Computed values

At the RPBE on r2SCAN+rVV10 geometries level, one Hf atom on free-standing pristine monolayer 1H-MoTe2 (remark: not checked against measurements; the top is a crossing of two electronic states; assumes that the spin changes freely) shows an Eb for penetration through the sheet, from the most stable site of 3.70 eV.